First-principles data

According to LAK on r²SCAN geometries, an O atom (bonded to 3 In and 1 Zn; 3.96 Å from the defect) at interstitial H (charge -1; as H on metal; nearest metals In at 1.8 Å, Zn at 2.7 Å, In at 2.9 Å, In at 3.3 Å and Ga at 3.3 Å) in amorphous In-Ga-Zn oxide (In:Ga:Zn = 10:1:1) (remark: such values missed their lab check; a learned potential made the glass; the structure isn't a minimum in HSE06; usually not the lowest form at this charge; the sign means little, as η is near 1) has a ¹⁷O C_Q of 1.10 MHz.
According to LAK on r²SCAN geometries, an O atom (bonded to 2 Ga and 1 Zn at 1.85 to 2.05 Å) in amorphous Ga-Zn oxide (Ga:Zn = 2:1) (defect-free, quenched sample 3) (remark: such values missed their lab check; a learned potential made the glass; the sign means little, as η is near 1) has a ¹⁷O C_Q of -4.55 MHz.
According to HSE06 on r²SCAN geometries, an O atom (bonded to 1 In and 2 Ga; 3.82 Å from the defect) at an O vacancy holding one H (charge +1; as H on metal; the missing O was bonded to 1 Ga and 3 Zn; nearest metals Zn at 1.6 Å, Ga at 2.3 Å, Zn at 2.5 Å, Ga at 3.0 Å and Zn at 3.2 Å) in amorphous In-Ga-Zn oxide (In:Ga:Zn = 1:3:6) (remark: such values missed their lab check; a learned potential made the glass) has a ¹⁷O C_Q of 5.14 MHz.
According to LAK on r²SCAN geometries, an O atom (bonded to 1 In and 3 Zn; 3.97 Å from the defect) at interstitial H (charge -1; as H on metal; nearest metals Zn at 1.6 Å, In at 1.9 Å, Zn at 2.2 Å, In at 3.2 Å and In at 3.2 Å) in amorphous indium zinc oxide with an atomic In:Zn ratio of 1:1 (remark: such values missed their lab check; a learned potential made the glass; usually not the lowest form at this charge; the sign means little, as η is near 1) has a ¹⁷O C_Q of 1.72 MHz.